DFT results

When interstitial Ni in rhombohedral YOF (R-3m) is calculated with r2SCAN, the r_min(Ni–O), charge state q = +4 is 1.96 Å, the r_min(Ni–O), charge state q = +3 is 1.95 Å, the r_min(Ni–O), charge state q = +2 is 2.16 Å, the r_min(Ni–O), charge state q = +1 is 1.98 Å and the r_min(Ni–O), charge state q = 0 is 1.95 Å. When a nickel-for-cerium substitution (Ni_Ce) in ceria (CeO2) (No. 225) is calculated with HSE06 (remark: this charge state isn't settled), the r_min(Ni–O), charge state q = +2 is 1.85 Å, the displacement of Ni from the lattice site in charge state +2 is 1.04 Å, the r_min(Ni–O), charge state q = -1 is 1.79 Å, the displacement of Ni from the lattice site in charge state -1 is 1.13 Å, the r_min(Ni–O), charge state q = -2 is 1.87 Å and the displacement of Ni from the lattice site in charge state -2 is 1.23 Å. We ran DD-RSH-CAM on a nickel-for-tin substitution (Ni_Sn) in ordered inverse spinel Zn2SnO4 (No. 91) and found that its r_min(Ni–O), charge state q = -1 is 1.94 Å, its displacement of Ni from the lattice site in charge state -1 is 0.01 Å, its r_min(Ni–O), charge state q = -2 is 2.05 Å and its displacement of Ni from the lattice site in charge state -2 is 0.00 Å.